Computed values

When the reaction O-H* + InCp → O-In* + CpH (first ligand exchange) on a-InGaZnO4 slab with a surface OH concentration of 6.9 per nm² (A_cell = 1.16 nm²) is calculated with r2SCAN+rVV10 (remark: one patch of a glass that a learned potential made), the position of the slab's highest filled level on the vacuum scale prior to the reaction step is -5.87 eV, the energy of the slab's lowest unoccupied state relative to the vacuum level before reaction is -4.00 eV, the transition-state shift in the cell's outward dipole with respect to the surface before the reaction step is -0.10 e Å and the Hirshfeld (stockholder) charge of the reacting H atom in the transition structure is 0.06 e.
When S on O's site in HfZrO4 in Pc (polar orthorhombic phase, Hf and Zr in alternate (001) planes, charge -1, spin 1/2, on the O site with 1 Hf and 2 Zr at a mean 2.11 Å, about C1 symmetry, nucleus: S with 2 Zr at 2.37 to 2.41 Å, 2 Hf at 2.47 to 3.00 Å and 2 O at 2.62 to 2.72 Å, part of the defect, 2.37 Å from the atom with the most spin) is calculated with r2SCAN on HSE06 geometries (remark: the isotropic part lacks core polarization), the ³³S Fermi contact hyperfine coupling is -3.37 MHz and the dipolar part T of the ³³S hyperfine tensor (A∥ = A_iso + 2T) is -0.17 MHz.
We ran r²SCAN on an O atom (bonded to 2 In and 2 Zn; 3.35 Å from the defect) (the higher in shift of 2 such) at an O vacancy (charge 0; the missing O was bonded to 1 In and 2 Zn; nearest metals Zn at 1.7 Å, In at 1.8 Å, Zn at 2.3 Å, Zn at 3.4 Å and Zn at 3.5 Å) in amorphous In-Zn oxide (In:Zn = 1:1) (remark: not checked against measurements; a learned potential made the glass; the structure isn't a minimum in HSE06; with the core hole its sign may differ) and found that its initial-state O 1s binding energy relative to the average for oxygen in the defect-free film is 0.34 eV and its O 1s binding energy shift in the initial-state approximation, relative to the same atom without the defect is 0.17 eV.
When F on O's site in amorphous In-Ga-Zn oxide (In:Ga:Zn = 3:1:2) is calculated with DD-PBE0 (remark: a learned potential made the glass; not checked against measurements; a lower hop is often missed; one hop doesn't show how mobile it is; the sites that gave a value needn't be typical), the site-to-site σ of the lowest single-hop barrier, F moving in charge state +1 is 0.53 eV.
When a surface Hf atom (bonded to 6 O, and to I of the adsorbate; 3.1 Å below the adsorbate-free surface's top heavy atom) beside intact adsorbed SiI4 on amorphous HfO2 bearing 6.7 OH groups per square nanometer (surface coverage 0.84 nm⁻²) is calculated with HSE06 ΔSCF on r2SCAN+rVV10 geometries (remark: its lab check passed, but had no case like this; one small patch, and a learned potential made the glass; at best metastable, as a reacted form is lower; less sure for a transition metal in a compound), the Hf 4f7/2 chemical shift referenced to the substrate's own Hf 4f7/2 line is 0.44 eV.
When an ordered monolayer of the phosphonic acid C2H7O3P (R-PO(OH)2 → RPO3H* + ½ H2, R = ethyl) on bare Rh(111) (4.02 molecules per nm², 1 per cell) is calculated with BEEF-vdW on rev-vdW-DF2 geometries (remark: not checked against measurements), the grafting energy per molecule from the vapour onto the ungrafted surface (favourable when negative) is -1.08 eV and the work function of the surface without the monolayer is 5.37 eV.
When an added F atom (bonded to 1 Ti at 2.03 Å and 2 Hf at 2.10 to 2.24 Å; 1.7 Å into the amorphous HfO2 from the electrode's outer plane) at interstitial F (1.7 Å into the amorphous HfO2 from the electrode's outer plane) in a stack of TiN(001)/a-HfO2/TiN(001) stack is calculated with LAK ΔSCF on r2SCAN geometries (remark: atoms' shifts narrowly missed their lab check; one small model of the interface; the stack has a lower, rebuilt form; includes a wider rearrangement of the stack; atoms move off their sites; the oxide's binding energies are probably too high), the Fermi-level-referenced F 1s binding energy (calibrated with one measured line) is 686.57 eV.
We ran r2SCAN+rVV10 on the band of the O-H stretch of weakly hydrogen-bonded OH bonded to Si (the higher in wavenumber of 2 such; 2 modes per cell) at the reacting site after the step O-Ru(C5H5)* + HCOOH → O-Ru(O2CH)* + CpH (earlier: RuCp2 binds at O-H and loses Cp as CpH) on alpha-cristobalite SiO2 (101) surface carrying 4.9 × 10¹⁴ single silanols/cm² (1.6 nm² per periodic cell) (remark: such values missed their lab check in r2SCAN+rVV10; the product may have lower forms) and found that its min. harmonic freq. in the band is 3737 1/cm and its ν̃_harm of the band's highest-wavenumber component is 3769 1/cm.
We ran HSE06 on an intact Si-O bond near the Al2O3/4H-SiC interface on the (0001) face (0.0 Å into the amorphous Al2O3 from interface 1, the Si face, (0001), of 4H-SiC against Al2O3, total charge 0, reaction: Si-O + H2 → Si-H + H-O) (remark: one path at one site in one model; not checked against measurements) and found that its IS energy referenced to the separated reactants, neutral site and gas-phase H2 is 0.63 eV, its transition-state energy relative to the isolated neutral site and gas-phase H2 is 2.94 eV and its relative energy of the final state (zero: separated neutral site and H2 gas molecule) is 1.80 eV.
We ran PBEsol ΔSCF on r2SCAN+rVV10 geometries on an N atom (bonded to 2 C and Sn; one of 2 alike) of intact adsorbed Sn(NMe2)4 on pristine Al(111) (surface coverage 0.91 nm⁻²) (remark: its lab check passed, but had no case like this; partly dissociated, with a bond stretched by over 18%; at best metastable, as a reacted form is lower; a charge-transfer final state, so the main line may lie higher) and found that its N 1s BE (vs. E_F, one-point calibration to experiment) is 397.83 eV.
We ran r²SCAN on an O atom occupying a P lattice site paired with a P antisite on the In site in InP (charge +3, atom: O with 1 P at 1.52 Å, part of the defect) and found that its net Bader charge on O in the ground state is -1.45 e.
When an ordered monolayer of the carboxylic acid C12H24O3 (R-COOH → RCOO* + ½ H2, R = 11-hydroxyundecyl) on pristine Ag(111) (surface density 5.56 molecules per nm², 2 in each cell) is calculated with optB88-vdW on rev-vdW-DF2 geometries (remark: not checked against measurements; noisy by about 0.05 eV), the work function of the surface without the monolayer is 4.79 eV.
When N on O's site next to a vacancy of Ga in β-Ga2O3 in C2/m (on the Ga site with 4 O neighbours at a mean 1.84 Å and the O site with 3 Ga neighbours at a mean 1.91 Å, net spin 1 μB at charge +3 and 0 μB at charge +2, in a metastable form at charge +2) is calculated with DD-r2SCAN (remark: one charge is never the lowest (negative U); the same atoms are lower as another defect; it has rearranged away from the named sites), the trap level E_t − E_v (2+/3+) is 2.58 eV and the trap depth E_c − E_t (2+/3+) is 2.96 eV.
When a C atom occupying a S lattice site paired with a Re atom occupying a Mo lattice site in molybdenite (MoS2) in P6_3/mmc, hexagonal (2H polytype, at the measured lattice, charge -1, Cs symmetry, local vibrational mode: the 2nd highest of 3) is calculated with r²SCAN, the harmonic isotopic shift Δν relative to ¹²C on ¹³C labeling of the defect's C atom is -22.2 1/cm.
We ran PBE0-D3(BJ)//ωB97X-D3(BJ) on the exchange reaction TaH3I2(g) + BH3(g) → TaH4I(g) + BH2I(g) (remark: not checked against measurements) and found that its enthalpy change from reactants to products at 298 K is 116.7 kJ mol⁻¹.
When an Ir atom occupying an Al lattice site in alpha-Al2O3 in R-3c, rhombohedral (charge -2, spin 1, about C3 symmetry, nucleus: O with 3 Al at 1.77 to 1.89 Å and 1 Ir at 2.13 Å, 2.13 Å from the atom with the most spin, mean of 3 alike) is calculated with r2SCAN on HSE06 geometries (remark: this charge is never the stable one; in a test radical the isotropic part was over 25% off the all-electron value), the ¹⁷O isotropic hyperfine coupling constant is -25.4 MHz and the uniaxial hyperfine constant b of the oxygen-17 nucleus (A∥ = a + 2b) is -5.17 MHz.
We ran r2SCAN on HSE06 geometries on S at a substitutional site paired with Sb at a substitutional site in Si (charge 0, spin 1/2, about C3v symmetry, nucleus: Si with 4 Si at 2.36 Å, 4.46 Å from the atom with the most spin, mean of 3 alike) (remark: the cell is far too small for this state) and found that its spin density integrated over the atom's Voronoi cell is 0.002 electrons.
When gaseous SiI(OMe)2 (name: iododimethoxosilicon) is calculated with G0W0@ωB97X-D3(BJ)//ωB97X-D3(BJ) (remark: not checked against measurements), the vertical ionization energy from occupied level 1 (counted from the HOMO, degenerate levels as one) is 8.1 eV, the vertical ionization energy from occupied level 2 (counted from the HOMO, degenerate levels as one) is 9.9 eV, the vertical ionization energy from occupied level 3 (counted from the HOMO, degenerate levels as one) is 10.0 eV, the vertical ionization energy from occupied level 4 (counted from the HOMO, degenerate levels as one) is 11.2 eV, the vertical ionization energy from occupied level 5 (counted from the HOMO, degenerate levels as one) is 11.3 eV and the vertical ionization energy from occupied level 6 (counted from the HOMO, degenerate levels as one) is 11.6 eV.
When solid Zr(C11H23N2)(C5Me5)Cl2 (C11H23N2 has SMILES CCN=C([N-]C(C)(C)C)C(C)(C)C) (molecular solid with P21/c symmetry, 8-formula-unit primitive cell, idealized ordered version of a disordered crystal) is calculated with r2SCAN+rVV10//rev-vdW-DF2 (remark: the same calculation in rev-vdW-DF2 missed its lab check on differences between like compounds), the electronic sublimation energy (no vibrational corrections) is 152.2 kJ mol⁻¹ and the sublimation enthalpy at 298 K from the static energy with a −2RT correction is 147.3 kJ mol⁻¹.
When the reaction CoCp(CO)2(g) + 4 SiH3Cl(g) → CoSi2(s) + CpH(g) + 2 SiCl2(g) + 2 CO(g) + 11/2 H2(g) is calculated with ωB97M(2) with measured sublimation enthalpies and rev-vdW-DF2's formation energy of the solid (remark: the same calculation in ωB97M-V missed its lab check), the enthalpy of reaction at 298 K is 4.10 eV.
We ran r²SCAN on an O atom (bonded to 1 Ga and 2 Zn; 2.82 Å from the defect) at interstitial H (charge +1; as a hydroxyl; nearest metals Zn at 2.4 Å, Zn at 2.4 Å, Zn at 2.4 Å, Zn at 2.6 Å and In at 2.7 Å) in amorphous In-Ga-Zn oxide (In:Ga:Zn = 1:1:4) (remark: not checked against measurements; a learned potential made the glass; includes a lasting rearrangement of the glass; without the cell's charged background, about 0.2 eV higher per unit of positive charge; with the core hole its sign may differ) and found that its initial-state O 1s binding energy relative to the average for oxygen in the defect-free film is 0.06 eV and its O 1s binding energy shift in the initial-state approximation, relative to the same atom without the defect is -0.06 eV.
When an O atom (bonded to 2 Ga and 1 Zn; 2.74 Å from the defect) at interstitial H (charge +1; as a hydroxyl; nearest metals Zn at 2.4 Å, Zn at 2.6 Å, Ga at 2.6 Å, In at 2.8 Å and Ga at 2.8 Å) in amorphous InGaZnO_x (In/Ga/Zn molar ratio 1/1/2) is calculated with LAK on r2SCAN geometries (remark: such values missed their lab check; a learned potential made the glass), the ¹⁷O quadrupole coupling constant (C_Q) is 5.16 MHz.
When an F atom (bonded to Ti, and to Ir of the surface; F-Ti 1.93 Å, F-surface Ir 2.14 Å) of intact adsorbed TiF4 on Ir(111) slab with a p(2×2) array of O adatoms in threefold fcc positions (¼ monolayer) (surface coverage 0.98 nm⁻²) is calculated with RPBE ΔSCF on r2SCAN+rVV10 geometries (remark: its lab check passed, but had no case like this; partly dissociated, with a bond stretched by over 18%; a bond of the surface opens), the F 1s BE (vs. E_F, one-point calibration to experiment) is 683.59 eV.
We ran HSE06 on a Si dangling bond (backed by three O) with added O near the interface of SiO2 on Si(110) (4.3 Å into the amorphous SiO2 from interface 2) (remark: one site in one model; shallow levels aren't counted; a lower structure may be missing) and found that its ground-state charge state in the p-type limit (E_F at the Si VBM) is 0.00 e and its defect charge state with the Fermi level at the Si conduction band edge is -1 e.
We ran PBEsol on wz-GaN:Li,Ta with 16.7% Li and 16.7% Ta as percentages of all cation sites (0 GPa, Ga32Li8Ta8N48 quasirandom supercell, single configuration) (remark: not checked against measurements; the gap is narrow, which makes responses unsure) and found that its basal-plane static dielectric constant at fixed strain is 13.24 and its static dielectric constant parallel to c at constant strain, ε_∥^S is 17.98.
We ran optB88-vdW//rev-vdW-DF2 on the reaction Ni(CH2CHCH2)(Cp)* → Ni(cyclo[CCHCHCHCH])(CH2CHCH2)* + H* on Ni/Si-terminated NiSi(111) precovered with 1.9 (Cp) per nm² (1.54 nm² cell) (remark: the same calculation in rev-vdW-DF2 missed its lab check on clean surfaces' barriers) and found that its reaction barrier measured from the adsorbed reactant is 1.34 eV and its transition-state energy referenced to the vapour-phase reactant is -0.83 eV.
We ran rev-vdW-DF2 on MoF6 adsorbed on a silicon-terminated Mo3Si(110) slab precovered with 5.2 iodine atoms per nm² (slab cell with a surface area of 1.35 nm²) (remark: this method missed its lab check on clean surfaces) and found that its adsorption energy E_ads (negative = bound) is -1.62 eV and its ΔE_ads relative to the clean surface (positive = weaker adsorption) is 0.35 eV.
We ran rev-vdW-DF2 on an ordered monolayer of the phosphonic acid C7H9O3P (R-PO(OH)2 → RPO3H* + ½ H2, R = benzyl) on pristine Pt(111) (surface density 3.75 molecules per nm², 1 in each cell) (remark: not checked against measurements; includes a rearrangement of the surface) and found that its grafting energy per molecule from the vapour onto the ungrafted surface (favourable when negative) is -1.20 eV and its grafting energy per unit area from the vapour onto the ungrafted surface (negative = favourable) is -4.5 eV/nm².
We ran HSE06 ΔSCF on a Zn atom (bonded to 4 O at 1.86 to 2.18 Å; 2.7 Å from the defect's centre; 2.6 Å into the amorphous InGaZn4O7 from the interface) at an O vacancy (charge +2; 2.7 Å into the amorphous InGaZn4O7 from the interface) in a stack of amorphous InGaZn4O7 with an amorphous HfO2 overlayer (remark: atoms' shifts narrowly missed their lab check; one small model of the interface; includes a wider rearrangement of the stack) and found that its Zn 2p binding energy shift with respect to the same atom without the defect is 0.63 eV.
When gaseous Sn(OH)2 (name: dihydroxotin) is calculated with binary-encounter-Bethe (BEB) theory on Hartree-Fock orbitals with an ωB97M-V threshold (remark: this method missed its lab check), the peak total electron-impact ionisation cross-section is 7.18 Å².
When an O vacancy with 2 Y substituting for 2 adjacent Hf near the monoclinic HfO2(001)/amorphous SiO2 interface (distance to interface 1 = 0.7 Å, in m-HfO2) is calculated with HSE06 (remark: one site in one model), the net magnetic moment (spin only) in charge state -2 is 0.00 μ_B.
When the third transition state in the aqueous oxidation of the Ge-Si bond of Ge(OH)F2-SiH3 (a cluster model of SiGe) by peracetic acid (3 further explicit waters, etchant at 1 mol/L, multistep oxidation; at this point: 2 Ge-O bonds form, O-O breaks and H transfer) is calculated with ωB97M-V/SMD//B3LYP-D4, the bond order (Wiberg) of the Ge–Si linkage to the departing fragment is 0.12, the IAO atomic charge at the Ge centre is 1.06 e and the leaving-silicon IAO charge is 0.95 e.